Simulation summary

Cd2HgZnS4 in P1, #1, neutral interstitial F atom (F_i), 32-atom cell, from the pure elements by DFT-PBEsol → defect formation energy -1.42 eV
Ca3InO in Pm-3m, #221, neutral In vacancy defect (v_In), 35-atom cell by GAM → density of states within about 0.4 eV of the Fermi level 0.435 states/eV per atom
FeNiAs in P31m, #157, neutral interstitial H atom (H_i), 27-atom cell by DFT-PBEsol (remark: not the ground state) → density of states within about 0.4 eV of the Fermi level 0.752 states/eV per atom, spin polarisation near the Fermi level -49.38 %, net spin moment of the cell 11.13 μB, largest spin moment on one atom 1.519 μB
Ba3Pt4Sn4 in I-43m, #217, Sb-on-Sn substitution (Sb_Sn), 12.5% Sb by optB88-vdW → density of states within about 0.4 eV of the Fermi level 0.579 states/eV per atom
AlTa2W5 in Pm, #6 by DFT-r2SCAN → lattice constant a 5.511 Å, lattice constant b 4.499 Å, lattice constant c 5.532 Å, density 16.69 g/cm³, mean distance to the nearest neighbour 2.734 Å, β of the conventional cell 108.4 °
TaW2Mo3C3 in Cm, #8, neutral Mo vacancy defect (v_Mo) (site 2 of 3), 27-atom cell, from the pure elements by OFR2 (remark: doubtful: it includes the strain energy of another functional's geometry) → defect formation energy 2.41 eV
Y2RhSi3 in P63/mmc, #194, Ta-on-Y substitution (Ta_Y) (next to 12 Si), 1 in 8 by DFT-HSE06 (remark: doubtful: it includes the strain energy of another functional's geometry) → substitution energy 2.71 eV
Co2NiCu3 in P3m1, (11-20) surface, 6.2 Å film by DFT-HSE06 → net moment 0.79 μB per atom
TaIrSi in Pnma, (110) surface, 9.7 Å film by DFT-PBEsol → work function 4.54 eV
ScSCl in Pmmn, sheet, 3 layers by rev-vdW-DF2 (remark: doubtful) → mean electron mass 0.81 electron masses
La2Lu2Co2Sn5 in Cm by DFT-PBEsol → density of states within about 0.4 eV of the Fermi level 0.686 states/eV per atom, energy of mixing from Lu4Co2Sn5 and La4Co2Sn5 in the C2/m structure 21.62 meV/atom
ordered W0.5Mo0.5Ge2 (010) surface in Cmmm, #65, 16.4 Å film by PET-OMAD-S (machine-learned potential) → surface energy 1.63 J/m²
TaNbO5 in P4/nmm by TM → volume 14.2 Å³ per atom
MnAu2Zn, slab cut parallel to the (110) plane, about 9 Å thick, with Pt for the outermost Au by PBEsol+DMFT → largest lasting moment of a d shell in the paramagnet 4.030 μB, largest instantaneous moment of a d shell 4.100 μB
Al2SnWO8 in Cm, #8, Sb-on-Sn substitution (Sb_Sn), 1 in 4 by DFT-PBEsol (remark: doubtful: the moment doesn't fit the electron count, so bands are partly filled on this k-mesh) → calculated widest gap near the Fermi level 1.984 eV, calculated gap between filled and empty levels 0.000 eV
MgAg8Sn2 in C2/m, (110) surface, 11.8 Å film by DFT-HSE06 (remark: doubtful: it includes the strain energy of another functional's geometry) → surface energy 0.88 J/m²